Simulation summary

Task: estimate the DFT (r2SCAN) result for Zn2Si2PSbAs2 (C2) (remark: doubtful: it includes the strain energy of another functional's geometry).
Answer: energy of formation -0.23 eV/atom

Q: What does DFT (r2SCAN) give for intermetallic YTi2Co2 (I4/mmm)?
A: The energy of formation is -0.21 eV/atom.

Task: estimate the hybrid DFT (HSE06) result for the indium lutetium oxide InLuO3 (Cmcm).
Answer: energy of formation -2.61 eV/atom

Q: What does hybrid DFT (HSE06) give for CoNi5 (P4/mmm) (remark: doubtful: it includes the strain energy of another functional's geometry)?
A: The energy of formation is -0.04 eV/atom.

Q: What does hybrid DFT (HSE06) give for the palladium silver telluride Pd3AgTe (P21/m) (remark: doubtful: it includes the strain energy of another functional's geometry)?
A: The energy of formation is -0.37 eV/atom.

Task: estimate the DFT (LDA) result for TaW2S4Se2 (Cm) (remark: doubtful: it includes the strain energy of another functional's geometry).
Answer: energy of formation -0.98 eV/atom

Q: What does DFT (LDA) give for a free-standing 2D crystal of InGa5Se5S (Cm) (1L) (remark: doubtful: it includes the strain energy of another functional's geometry)?
A: The energy of formation is -0.54 eV/atom.

Q: What does DFT-PBEsol give for intermetallic Ce2YCd9 (Immm)?
A: The energy of formation is -0.24 eV/atom.

Task: estimate the r²SCAN+D3(BJ) result for AlGa3Te2SSe (Cm) (remark: doubtful: it includes the strain energy of another functional's geometry).
Answer: energy of formation -0.58 eV/atom

Q: What does hybrid DFT (HSE06) give for intermetallic Sc2RuIr (Fm-3m) (remark: doubtful: it includes the strain energy of another functional's geometry)?
A: The energy of formation is -1.03 eV/atom.

Q: What does PET-OMat-S+D3(BJ) (machine-learned potential) give for Sb2TeSe2 (C2/m)?
A: The energy of formation is -0.24 eV/atom.

Q: What does DFT-PBEsol give for the potassium sodium gallium hydride K2NaGaH6 (Fm-3m)?
A: The energy of formation is -0.17 eV/atom.

Task: estimate the HSE06+D3(BJ) result for a free-standing 2D crystal of tantalum iron telluride TaFeTe2 (P3m1) (1L) (remark: doubtful: it includes the strain energy of another functional's geometry).
Answer: energy of formation 0.05 eV/atom

Task: estimate the r²SCAN+D3(BJ) result for Zr3NbC2N2 (P-6m2).
Answer: energy of formation -1.38 eV/atom

Task: estimate the DFT-PBEsol result for intermetallic W5RuIr4 (P4/mmm).
Answer: energy of formation -0.23 eV/atom

Q: What does SevenNet-0 (machine-learned potential) give for intermetallic MgScPd4Ga2 (R-3m)?
A: The energy of formation is -0.79 eV/atom.

Q: What does MACE-MPA-0 (machine-learned potential) give for intermetallic Cu4In5Sn3 (I-42m)?
A: The energy of formation is 0.00 eV/atom.

Task: estimate the BEEF-vdW result for intermetallic Ni4AgAl5 (P4/mmm) (remark: doubtful: it includes the strain energy of another functional's geometry).
Answer: energy of formation -0.53 eV/atom

Task: estimate the hybrid DFT (HSE06) result for Ba4LiAg3Cu4As8 (I-42m).
Answer: energy of formation -0.65 eV/atom

Q: What does DFT (r2SCAN) give for V8Ir (I4/mmm)?
A: The energy of formation is -0.26 eV/atom.

Q: What does WC give for intermetallic Ti6CoNi2Pd3 (Cmmm) (remark: doubtful: it includes the strain energy of another functional's geometry)?
A: The energy of formation is -0.46 eV/atom.

Q: What does DFT (r2SCAN) give for the rubidium magnesium bismuth arsenide Rb4Mg4Bi3As (I4mm)?
A: The energy of formation is -0.66 eV/atom.

Q: What does SevenNet-0+D3(BJ) (machine-learned potential) give for Zn12Sb5As3O24 (P1)?
A: The energy of formation is -1.39 eV/atom.

Task: estimate the optB88-vdW result for intermetallic ZrAuIn (F-43m) (remark: doubtful: it includes the strain energy of another functional's geometry).
Answer: energy of formation -0.51 eV/atom